Calculated properties

- CFCOH_ads on ruthenium (0001): rev-vdW-DF2 (remark: this method missed its lab check) adsorption energy (negative if bound) -4.44 eV, formation energy (against H2O(g), CH4(g), HF(g) and H2(g)) 2.70 eV